Q: What does r2SCAN on HSE06 geometries give for Sr on La's site next to a vacancy of O in hexagonal La2O3 [P-3m1] (charge 0, spin 1/2, on the O site with 6 La at a mean 2.73 Å, about Cs symmetry, nucleus: Sr with 6 O at 2.38 to 2.87 Å, part of the defect, 5.65 Å from the atom with the most spin) (remark: the isotropic part lacks core polarization)?
A: The isotropic ⁸⁷Sr hyperfine coupling constant is -28.1 MHz and the axial hyperfine constant b(⁸⁷Sr) (with A∥ = a + 2b) is -3.29 MHz.

Task: estimate the PBEsol result for Co diffusion along the Cu(111)/Ti-terminated TiN(111) coincidence interface (coincidence-site match of 4:3 surface cells, θ = 30°, TiN strain -2.4%, -2.4%) (remark: the same calculation in r2SCAN missed its lab check; an idealized interface).
Answer: segregation energy referenced to the solute's lowest-energy site in bulk Cu (negative values favor segregation) -0.44 eV